With DFT (r2SCAN), we obtain for CaGeIrO₆ (#163) (at 600 K) a lattice thermal conductivity (a) of 5.8 W/(m K), a lattice thermal conductivity (b) of 5.8 W/(m K) and a lattice thermal conductivity (c) of 2.1 W/(m K).
With DFT (r2SCAN), we obtain for Sr2Al2SiO7 (P21) (at 300 K) a lattice thermal conductivity of 4.0 W/(m K), an isotopically pure lattice thermal conductivity of 4.0 W/(m K), a lattice thermal conductivity in 100 nm grains of 2.6 W/(m K), a lattice thermal diffusivity of 1.9 mm²/s, an isochoric heat capacity of 2.14 MJ/(m³ K) and a heat capacity weighted anharmonic linewidth percent of frequency of 1.7.
Calculations on NiBiSr₂O₆ (#87) (at 300 K) with r²SCAN+U yield a lattice thermal conductivity of 2.2 W/(m K), an isotopically pure lattice thermal conductivity of 2.2 W/(m K), a lattice thermal conductivity in 100 nm grains of 1.9 W/(m K), a lattice thermal diffusivity of 0.83 mm²/s, an isochoric heat capacity of 2.69 MJ/(m³ K) and a heat capacity weighted anharmonic linewidth percent of frequency of 5.3.
With r²SCAN+rVV10, we obtain for ZrCs₄O₄ (#14) (at 300 K) a lattice thermal conductivity of 0.59 W/(m K), an isotopically pure lattice thermal conductivity of 0.59 W/(m K), a lattice thermal conductivity in 100 nm grains of 0.55 W/(m K), a lattice thermal diffusivity of 0.41 mm²/s, an isochoric heat capacity of 1.45 MJ/(m³ K) and a heat capacity weighted anharmonic linewidth percent of frequency of 6.4.
Calculations on double perovskite CrFeBi₂O₆ (at 300 K) with r²SCAN+U yield a lattice thermal conductivity (a) of 3.6 W/(m K), a lattice thermal conductivity (b) of 3.6 W/(m K) and a lattice thermal conductivity (c) of 3.5 W/(m K).
Calculations on CdSiAsP (#24) (at 300 K) with DFT (r2SCAN) yield a lattice thermal conductivity (a) of 9.2 W/(m K), a lattice thermal conductivity (b) of 8.8 W/(m K) and a lattice thermal conductivity (c) of 8.4 W/(m K).
Calculations on 8H hexagonal MnBaO₃ (at 600 K) with r²SCAN+U yield a lattice thermal conductivity of 2.3 W/(m K), an isotopically pure lattice thermal conductivity of 2.3 W/(m K), a lattice thermal conductivity in 100 nm grains of 2.1 W/(m K), a lattice thermal diffusivity of 0.79 mm²/s, an isochoric heat capacity of 2.94 MJ/(m³ K) and a heat capacity weighted anharmonic linewidth percent of frequency of 3.3.
Calculations on Cr₂ZnO₄ (#227) (at 300 K) with r²SCAN+U yield a lattice thermal conductivity of 46 W/(m K), an isotopically pure lattice thermal conductivity of 48 W/(m K), a lattice thermal conductivity in 100 nm grains of 17 W/(m K), a lattice thermal diffusivity of 16 mm²/s, an isochoric heat capacity of 2.91 MJ/(m³ K) and a heat capacity weighted anharmonic linewidth percent of frequency of 0.54.